With LDA, we obtain for HfZrTi4N6 (space group C2) a density of states within about 0.4 eV of the Fermi level of 0.394 states/eV per atom and an energy of mixing from HfTi2N3 and ZrTi2N3 in the C2/c structure of -0.019 meV/atom.
Calculations on a N-on-C substitution (N_C) (site 1 of 3) in SnC (space group P3m1) (16.7% N-doped) with LDA yield a density of states within about 0.4 eV of the Fermi level of 0.210 states/eV per atom.
Calculations on AgCa (space group R-3m) with GGA-PBE yield a density of states within about 0.4 eV of the Fermi level of 0.683 states/eV per atom, a shear modulus (Hill average) of 16.38 GPa, a Young's modulus (Hill average) of 42.72 GPa, an elastic constant C11 of 59.95 GPa, an elastic constant C12 of 25.51 GPa and an elastic constant C13 of 23.21 GPa.
With r²SCAN+D3(BJ), we obtain for a P-on-S substitution (P_S) (next to 3 W) in VWS2Se2 (space group P3m1) (sublattice concentration 1/8) a density of states within about 0.4 eV of the Fermi level of 0.266 states/eV per atom, a spin polarisation near the Fermi level of -16.40 %, a net spin moment of the cell of 3.993 μB and a largest spin moment on one atom of 1.071 μB.
With r²SCAN+rVV10, we obtain for a neutral P monovacancy (V_P) in NbTaAsP (space group Imm2) (36-atom supercell) a density of states within about 0.4 eV of the Fermi level of 0.280 states/eV per atom.
With r²SCAN, we obtain for a neutral Cr vacancy (next to 1 C) in Nb2Cr2CN (space group P21/m) (24-atom cell) a density of states within about 0.4 eV of the Fermi level of 0.450 states/eV per atom.
With r²SCAN, we obtain for a neutral C monovacancy (V_C) in Nb2CN (space group Imm2) (32-atom supercell) a density of states within about 0.4 eV of the Fermi level of 0.467 states/eV per atom.
Calculations on a neutral Ni monovacancy (V_Ni) in beta1-Ni3Si (32-atom supercell) with TPSS (remark: doubtful) yield a density of states within about 0.4 eV of the Fermi level of 0.555 states/eV per atom.